Computed values

r²SCAN on r²SCAN+rVV10 geometries predicts that the reaction Si-O + H2S → Si-SH + H-O of one molecule with one Si-O bond in amorphous SiOCN with 11% H (modelled as Si40O40N18C10H14) (mean over 3 typical bonds) (remark: the same calculation in r2SCAN+rVV10 missed its lab check on reaction energies; the glass is a bond-switching model; at some sites the attacked bond doesn't fully break) has a reaction energy relative to the gas-phase molecule and the pristine glass (negative = exothermic) of 2.43 eV.

RPBE//r²SCAN+rVV10 gives the etch step (*NH)2(*O)Si(OH) + HF(g) + NH3(g) → (*NH)2(*O)SiF + H2O(g) + NH3(g) (HF replacing OH, with NH3 as the proton's relay) on amorphous Si₂N₂O with 1.7 × 10¹⁴ NH₂/cm², 3.4 × 10¹⁴ OH/cm² and 3.4 × 10¹⁴ NH/cm² (fourfold-coordinated Si, initially 1.62/1.66 Å from its O neighbors and 1.70/1.73 Å from its N neighbors, 1.62 Å bond dissociates, 1.18 nm² simulation cell) (remark: not checked against measurements; its edge-sharing tetrahedra may be unusually reactive; one patch of a glass that a learned potential made; one site of one small amorphous model; the surface is metastable, as it has a lower form) a reaction energy ΔE_r (free reactants → free products) of -0.38 eV, a reaction energy from separated reactants to adsorbed products of -0.38 eV and a ΔE_des for removal of both gas-phase products of 0.01 eV.

r²SCAN+rVV10 gives the etch step XeF2(g) → 2 F (each on 1 Ti) + Xe (near the surface, with no covalent bond to it) (XeF2 breaking its Xe-F bond) on bare TiN(100) (1.16 nm² cell) (remark: not checked against measurements) a reaction energy from the separated reactants to the product of -8.19 eV.

RPBE//rev-vdW-DF2 predicts that the reaction CH₃C(C)O* → CH₃CC* + O* on Si-terminated MnP-type RhSi(011) (axes b < a < c) precovered with 15.2 Si per nm² (A = 1.58 nm²) (remark: not checked against measurements; the surface itself rearranges) has a reaction energy relative to isolated adsorbed species, without coadsorbate interactions of -0.37 eV.

HSE06-D3(BJ)//r²SCAN+rVV10 gives the etch step (*F)2(*O)(*OH)2AlF → the surface without it + AlF3(g) (AlF3 leaving; once the site has reacted with 3 HF) on bare (1-102)-oriented α-Al₂O₃ surface (in-plane cell area of 1.22 nm²) (remark: not checked against measurements; it's only for a move to another site; other bonds change too) a reaction energy to the adsorbed products, before desorption of 0.35 eV.

ωB97M-V//r²SCAN+rVV10 gives the reaction OH* + HCOOH → O2CH* + H2O (surface group's replacement) on hydroxylated wurtzite ZnO(0001) with 5.6 bridging OH/nm² (surface supercell of 1.08 nm²) (remark: not checked against measurements; the polar slab has an unscreened field) a reaction energy at the most stable site found, from separated reactants to separated products of -1.05 eV.

r²SCAN+rVV10 predicts that the reaction Si-O + CH3OH → Si-OCH3 + H-O of one molecule with one Si-O bond in Si₃₆O₇₅H₆ model of amorphous SiO₂ with a 1:6 OH-to-Si ratio (at a typical Si–O–Si linkage of 128°, breaking bond 1.62 Å, target Si bonded to 4 O, leaving O to 2 Si) (remark: this method missed its lab check on reaction energies; the glass is a bond-switching model) has a reaction energy relative to the gas-phase molecule and the pristine glass (negative = exothermic) of 0.56 eV.

rev-vdW-DF2//r²SCAN+rVV10 gives the reaction WCl4* → WCl3* + Cl* (further dissociation; following WCl5 → WCl4* + Cl*; the grafted W is bonded to four Ta of the surface) on bare Ta(110) (1.23 nm² cell) (remark: not checked against measurements; the starting surface has a lower form) a reaction energy to the product, at the best site found of -0.58 eV.

RPBE//rev-vdW-DF2 gives CH₃CCCCH₂(ads) → CH₃CC(ads) + CH₂C(ads) on RhAl(110) (Al/Rh termination, Al precoverage 15.8 nm⁻²) (A = 1.01 nm²) (remark: not checked against measurements; the surface itself rearranges) a reaction energy relative to isolated adsorbed species, without coadsorbate interactions of 0.68 eV.

HSE06-D3(BJ)//r²SCAN+rVV10 predicts that the reaction O-H* + (O)2Zr(NEtMe)2* → (O)3Zr(NEtMe)* + HNEtMe (later ligand exchange; following O-H* + Zr(NEtMe)4 → O-Zr(NEtMe)3* + HNEtMe and then O-H* + O-Zr(NEtMe)3* → (O)2Zr(NEtMe)2* + HNEtMe; the grafted Zr is bonded to four O of the surface) on monoclinic ZrO₂(-111) bearing 4.5 bridging OH per nm² (hydroxylated) (simulation cell of area 1.33 nm²) (remark: not checked against measurements; may be largely strain; the initial surface has a lower form) has an E(separated products) − E(initial state) of 1.56 eV and a reaction energy to the adsorbed products, before desorption of -0.01 eV.

r²SCAN+rVV10//rev-vdW-DF2 predicts that *CHCCHCHCHCCH + *O → *CHCCHCHCHCC + *OH on Rh(100) (remark: not checked against measurements) has a reaction energy relative to isolated adsorbed species, without coadsorbate interactions of 0.16 eV.

rev-vdW-DF2 on r²SCAN+rVV10 geometries predicts that the reaction Si-O + H2 → Si-H + H-O of one molecule with one Si-O bond in BSG (Si₃₀B₈O₇₂, B:Si = 4:15) (typical-bond average, N = 3) (remark: the same calculation in r2SCAN+rVV10 missed its lab check on reaction energies; the glass is a bond-switching model) has a reaction energy relative to the gas-phase molecule and the pristine glass (negative = exothermic) of 1.36 eV.

optB88-vdW//rev-vdW-DF2 predicts that the reaction Hf(Cp)* + H* → Hf* + CpH* on Hf/N-terminated HfN(100) (remark: this method puts whole depositions too far uphill) has a reaction energy relative to isolated adsorbed species, without coadsorbate interactions of 1.61 eV.

r²SCAN+rVV10 gives the ligand transfer F* + Zn(CH3)2 → CH3* + ZnF(CH3), which hands CH3 to a top Ga atom (originally bonded to 3 F and 2 O) on (010) surface of fluorinated β-Ga₂O₃, 11.6 F atoms/nm² (cell area 1.37 nm²) (remark: not checked against measurements; the surface is metastable, as it has a lower form) a reaction energy from the separated reactants to the adsorbed products, before desorption of -1.85 eV and a net reaction energy including product desorption, relative to the separated reactants, for the lowest-energy surface form found of -0.12 eV.

r²SCAN+rVV10//rev-vdW-DF2 predicts that the reaction of adsorbed H₂O with adsorbed bromine to form adsorbed HBr and adsorbed OH on Mo/Si-terminated tetragonal MoSi₂(110) (remark: not checked against measurements) has a reaction energy relative to isolated adsorbed species, without coadsorbate interactions of 0.92 eV.

optB88-vdW//rev-vdW-DF2 gives SiH₂Cl₂* → SiHCl₂* + H* on Si-terminated Mo₃Si(110) with 8.9 Si/nm² preadsorbed (A = 1.35 nm²) (remark: not checked against measurements) a reaction energy relative to isolated adsorbed species, without coadsorbate interactions of -0.78 eV.

r²SCAN+rVV10//rev-vdW-DF2 gives the reaction CHCHCCHCC* → CCHCC* + C2H2* on Ir(100) (remark: not checked against measurements) a reaction energy relative to isolated adsorbed species, without coadsorbate interactions of 0.03 eV.

rev-vdW-DF2 on r²SCAN+rVV10 geometries predicts that the reaction Zn-O + H2O → Zn-OH + H-O of one molecule with one Zn-O bond in non-crystalline ZnSnO₃ (one representative site: d(Zn–O) = 2.06 Å, attacked Zn neighbors 5 O, leaving O neighbors 2 Sn + 2 Zn, ∠Zn–O–X = 104°, 109°, 110° from this bond) (remark: the same calculation in r2SCAN+rVV10 missed its lab check on reaction energies; a learned potential made the glass; other bonds change too; the search is unsure in glasses with a metal; the energy may include a settling of the glass) has a reaction energy relative to the gas-phase molecule and the pristine glass (negative = exothermic) of 1.18 eV.

r²SCAN+rVV10//rev-vdW-DF2 predicts that the dissociation of adsorbed SiH₄ into adsorbed SiH₃ and H on CO-precovered Ni/Si-terminated NiSi(111) (8.6 CO/nm²) (A = 1.16 nm²) (remark: not checked against measurements; the surface itself rearranges; the layer rearranges into a higher form than its reference, and a lower one may exist) has a reaction energy relative to isolated adsorbed species, without coadsorbate interactions of -0.45 eV.

r²SCAN+rVV10//rev-vdW-DF2 predicts that the reaction Al(N(CH3)2)(CH3)2* → Al(CH3)2* + N(CH3)2* on Al-terminated D023-ZrAl3(110) (remark: this method puts whole depositions too far uphill) has a reaction energy relative to isolated adsorbed species, without coadsorbate interactions of -0.02 eV.

rev-vdW-DF2 predicts that the reaction Al(C2H5)2(hfac)* → Al(C2H5)(hfac)* + C2H5* on Al/Cu-terminated θ-CuAl2(101) (hfac: hexafluoroacetylacetonate) (remark: this method puts whole depositions too far uphill) has a reaction energy relative to isolated adsorbed species, without coadsorbate interactions of -0.43 eV.

HSE06-D3(BJ)//r²SCAN+rVV10 gives the reaction InMe3 → InMe2* + Me* (dissociative adsorption) on bare Cu2O(111) (1.24 nm² cell) (remark: not checked against measurements; the reference surface relaxed to a lower form; the surface rearranged as it relaxed) a reaction energy relative to the separated reactants of -2.12 eV.

r²SCAN+rVV10 predicts that the reaction P=O + HCl → P(Cl)-OH of one molecule with one P=O bond in P-doped amorphous SiO2 (PSG) with eight Si atoms for every P atom (simulation cell Si₃₂P₄O₇₄) (attack on P at one representative 1.45 Å double bond whose O is attached to 1 P, with P–O distances of 1.45, 1.55, 1.55 and 1.59 Å around the attacked atom) (remark: this method missed its lab check on reaction energies; the glass is a bond-switching model) has a reaction energy relative to the gas-phase molecule and the pristine glass (negative = exothermic) of 0.91 eV.

rev-vdW-DF2//r²SCAN+rVV10 predicts that the reaction OH* + HCOOH → O2CH* + H2O (surface group's replacement) on hydroxylated bixbyite In2O3(111), with 3.4 bridging OH per nm² (1.78 nm² cell) (remark: not checked against measurements; the product isn't quite the equation's) has a net reaction energy including product desorption, from separated reactants to separated products of -0.70 eV, a reaction energy from separated reactants to adsorbed products, before desorption of -1.26 eV and a product desorption energy of 0.56 eV.

PBE0-D3(BJ) on r²SCAN+rVV10 geometries gives the reaction B-O + H2S → B-SH + H-O of one molecule with one B-O bond in Si₂₈B₆P₄O₇₅ glass (a borophosphosilicate with Si, B and P in the atomic proportions 14:3:2) (B–O scission at a site chosen as representative, 1.35 Å bond, target B bound to 3 O, leaving-group O shared by 1 B and 1 Si with a bridging angle of 142°) (remark: the same calculation in r2SCAN+rVV10 missed its lab check on reaction energies; the glass is a bond-switching model) a reaction energy relative to the gas-phase molecule and the pristine glass (negative = exothermic) of 0.84 eV.

RPBE//rev-vdW-DF2 predicts that the reaction Ru(PF3)* → Ru* + PF3* on Al/Ru-terminated RuAl(110) (remark: this method puts whole depositions too far uphill) has a reaction energy relative to isolated adsorbed species, without coadsorbate interactions of -0.46 eV.

r²SCAN+rVV10//rev-vdW-DF2 gives decomposition of Nb(CH₃)* to Nb* + CH₃* on Si-terminated NbSi₂(10-12) pre-dosed with 9.8 Si per nm² (A = 1.53 nm²) (remark: this method puts whole depositions too far uphill; the surface itself rearranges) a reaction energy relative to isolated adsorbed species, without coadsorbate interactions of -0.92 eV.

RPBE//rev-vdW-DF2 predicts that the reaction Si2H6* → 2 SiH3* on Ru/Si-terminated CsCl-type RuSi(110) precovered with 12.3 F per nm² (0.97 nm² cell) (remark: not checked against measurements; the surface itself rearranges; the layer rearranges into a lower form than its reference; an adsorbed state may be short-lived; it may split as it lands; the layer has a lower arrangement that the search missed; may include a further rebuilding of the surface) has a reaction energy relative to isolated adsorbed species, without coadsorbate interactions of 0.69 eV.

optB88-vdW//rev-vdW-DF2 gives the reaction AlH2(dmap)* → AlH2* + dmap* on Al/Cu-terminated η2-CuAl(001) (axes b < c < a) (dmap: 1-dimethylamino-2-propoxide) (remark: this method puts whole depositions too far uphill) a reaction energy relative to isolated adsorbed species, without coadsorbate interactions of 0.53 eV.

r²SCAN+rVV10 predicts that the etch step (*O)SiF3 + CHF3(g) → *OCHF2 + SiF4(g) (CHF3 breaking the last Si-O back bond; once the site has reacted with 1 HF) on F-covered SiO₂(0001) (α-quartz, 9.7 F/nm²) (in-plane cell area of 1.44 nm²) (remark: not checked against measurements) has a reaction energy ΔE_r (free reactants → free products) of 0.07 eV.

optB88-vdW//rev-vdW-DF2 predicts that the reaction Ni(dmap)* → Ni(CH3N(CH3)CH2C(CH3)O)* + H* on Al-terminated NiAl(100) (dmap: 1-dimethylamino-2-propoxide) (remark: this method puts whole depositions too far uphill) has a reaction energy relative to isolated adsorbed species, without coadsorbate interactions of 0.21 eV.

rev-vdW-DF2 predicts that the reaction H2* → 2 H* on Ru(10-15) precovered with 3.0 tmm per nm² (1.35 nm² cell, tmm: trimethylenemethane) (remark: not checked against measurements; the search may have missed a lower arrangement of the layer) has a reaction energy relative to isolated adsorbed species, without coadsorbate interactions of -0.63 eV.